CuAu-ordered copper aluminum disulfide, temperature: 300, mass of: Cu, mass: 27.0 | Boltzmann equation in PET-MAD, on a structure that the potential relaxed and DFT didn't, with Cu's mass set to 27 | off-diagonal share of the phonon thermal conductivity at 300 K (BTE, machine-learned force field, mass of one atomic species changed) 0.86 % | relative contribution of four-phonon processes to the scattering of heat-carrying modes at 300 K, from the Boltzmann transport equation with a machine-learned potential and one element's atomic mass modified 15.1 % | mean free path above which phonons carry half of the heat at 300 K (Boltzmann transport equation, machine-learned potential, altered mass for one element) 148.5 nm | lattice thermal conductivity along the a axis at 300 K from the Boltzmann transport equation using a machine learning interatomic potential, with the mass of one element altered 13.95 W m⁻¹ K⁻¹ | lattice thermal conductivity along the b axis at 300 K from the Boltzmann transport equation using a machine-learning potential with the atomic mass of one element changed 13.95 W m⁻¹ K⁻¹ | κ$_{lat}$,c (300 K, BTE, ML potential, mass substitution on one element) 9.90 W m⁻¹ K⁻¹